formula & space group & case & functional & remark & result \\
\hline
solid Dy(hfac)3(C4H6N2)2 (C4H6N2 has SMILES Cn1ccnc1) & - & molecular crystal, C2/c, Z = 2 (primitive cell), ordered model of the disordered structure & rev-vdW-DF2 & this method missed its lab check on differences between like compounds; melting and decomposition are ignored; this method overstates metal-organics' vapor pressures, on average over tenfold; the volume may be wrong, to judge by measurements; a very soft mode may overstate the entropy and pressure; this functional's sublimation energies depend on the pseudopotentials & log10 of the vapor pressure in Pa (25 °C) -4.9; log10 of the vapor pressure in Pa (75 °C) -0.9; log10 of the vapor pressure in Pa (125 °C) 2.0; log10 of the vapor pressure in Pa (175 °C) 4.3; sublimation temperature at a vapor pressure of 1 Torr 400 K \\
4L GaS (AbbA/BccB/CbbC/BccB) & - & anion positions in capital letters, lowest atomic plane first & r2SCAN+rVV10 & not checked against measurements & valence band maximum relative to the vacuum above (at 0.07 of the way from Γ to K) -5.978 eV; share of the valence band maximum on layer 1 from the bottom 14 %; share of the valence band maximum on layer 2 from the bottom 37 %; share of the valence band maximum on layer 3 from the bottom 36 %; share of the valence band maximum on layer 4 from the bottom 13 %; conduction band minimum relative to the vacuum above (at M) -3.910 eV \\
In adatom on bare NiAl(110) & - & - & r2SCAN+rVV10 & this method missed its lab check on metal adatoms & adsorption energy from the free atom (negative if bound) -2.849 eV \\
reaction Ir(C2H4)2(acac)(g) + 2 N2H4(g) → Ir(s) + 3/2 C2H4(g) + 4 HCN(g) + 2 CO(g) + 13/2 H2(g) & - & acac: acetylacetonate & rev-vdW-DF2 & this method missed its lab check, putting depositions too far uphill & electronic reaction energy 7.57 eV; reaction free energy with each gas at 1 bar (200 °C) -1.75 eV; reaction free energy with each gas at 1 bar (300 °C) -3.30 eV; reaction free energy with each gas at 1 bar (400 °C) -4.87 eV \\
a single Ti adatom on β-Si3N4(10-10) with 4.5 NH2 and 4.5 NH per nm² & - & unreacted with the surface & rev-vdW-DF2 & the same calculation in r2SCAN+rVV10 missed its lab check; may include a change of the surface itself & binding energy against the free atom (positive if bound) 1.65 eV \\
MoP & P-6m2 & Be migration by the vacancy mechanism, on Mo's site, paired with a vacancy of Mo & optB86b-vdW on r2SCAN geometries & the same calculation in r2SCAN missed its lab check; a structure wasn't relaxed in its final electronic state; an upper bound & activation energy of diffusion at a fixed vacancy concentration 3.58 eV \\
the reaction Al(CH3CH(CH2)CH3)2(iPr-amd)* → Al(CH3CH(CH2)CH3)(iPr-amd)* + CH3CH(CH2)CH3* on Al/Cu-terminated θ-CuAl2(101) & - & iPr-amd: N,N'-diisopropylacetamidinate & harmonic transition-state theory on optB88-vdW//rev-vdW-DF2 & the same calculation in rev-vdW-DF2 missed its lab check on barriers & log10 of the forward rate constant in s⁻¹ (200 °C) 6.0; log10 of the forward rate constant in s⁻¹ (300 °C) 7.1; log10 of the forward rate constant in s⁻¹ (400 °C) 7.9; log10 of the backward rate constant in s⁻¹ (300 °C, per site at unit coverages) 1.1; log10 of the reaction probability per collision from the gas (300 °C) -1.9 \\
2H-WSe2 & P63/mmc & Re on W's site next to a vacancy of Se, 2H polytype, at the measured lattice, charge -1, atom: Re with 5 Se at 2.47 to 2.50 Å, part of the defect & r2SCAN ΔSCF & such values missed their lab check, which had only other elements; the frozen core may make Re's shifts too large & core-level Re 4f binding-energy shift (relative to Re on W's site at charge +1) -1.67 eV; initial-state part of the Re 4f shift (relative to Re on W's site at charge +1) -1.66 eV; final-state (screening) part of the Re 4f shift (relative to Re on W's site at charge +1) -0.01 eV \\